DFT results

* KAgCO3 in Pcca, Ge substituting for C, 25% Ge: DD-RSH-CAM calculated maximum gap around the Fermi energy 5.048 eV, calculated energy separation between the highest filled and lowest empty states 5.048 eV
* In2AlSb3 (indium aluminum antimonide) in P1, Si replacing Sb (next to 3 Al, 1 In and 2 Sb), sublattice concentration 1/18: PET-OMat-S (machine-learned potential) substitution energy 0.67 eV
* Ge3Te4 in R-3m, Pb replacing Ge (site 1 of 2), sublattice concentration 1/12: LDA (remark: doubtful: it includes the strain energy of another functional's geometry) substitution energy -0.11 eV
* intermetallic TaAl in I41/amd, Ge replacing Al, sublattice concentration 1/18: GGA-PBEsol DOS near EF (about ±0.4 eV) 0.585 states/eV per atom
* WTi7Si5Ge3 in Pm, neutral Ti vacancy (site 3 of 7), 32-atom cell, from the pure elements: PET-OMAD-S (machine-learned potential) defect formation energy 1.85 eV
* CsTlF2 (cesium thallium fluoride) in C2/m, (001)-oriented surface, 16.2 Å slab: r²SCAN ionization potential 5.79 eV
* CaCuIn in P-62m, (10-10) surface, 12.7 Å film: r2SCAN+SOC DOS near EF (about ±0.2 eV) 0.555 states/eV per atom
* Cs2WSBr5 in I4mm, As substituting for S, 1 in 4: TM (remark: doubtful: it includes the strain energy of another functional's geometry) substitution energy 1.62 eV
* intermetallic Ti4TaNb3Ru8 in R-3m, W replacing Ti (site 1 of 2), 25% W doping: GGA-PBEsol DOS near EF (about ±0.4 eV) 0.767 states/eV per atom
* Co2Cu2In2BiSb in Pm: PET-OMat-S (machine-learned potential) incompressibility 88 GPa
* In5NAs4 in Imm2, Fe replacing In (next to 2 N), sublattice concentration 1/15: HISS cell spin magnetic moment 5.023 Bohr magnetons, max. atomic spin moment ms 3.815 Bohr magnetons
* UVC2 in Pnma, neutral U vacancy, 32-atom cell: HSE (remark: doubtful: the average over energy may be far from the value at the Fermi level itself, and can even change the other way) DOS near EF (about ±0.4 eV) 0.491 states/eV per atom
* Hf2Ta2C3 (hafnium tantalum carbide) in R3m, (11-20)-oriented surface, 8.0 Å slab: BEEF-vdW E_vac − EF 3.74 eV
* intermetallic Nb4Au in C2/m: r²SCAN unit-cell parameter a 13.59 angstrom, b 4.796 angstrom, unit cell dimension c 2.743 angstrom, crystal density 10.62 g cm⁻³, ⟨dNN⟩ 2.743 angstrom, interaxial angle β in the conventional cell 96.37 °
* LaFe2C2 (lanthanum iron carbide) in Fddd, (010)-oriented surface, 8.5 Å slab: PET-OMat-S (machine-learned potential) surface formation energy 1.15 J/m2
* intermetallic NbW4 in C2/m: r²SCAN DOS near EF (about ±0.2 eV) 0.371 states/eV per atom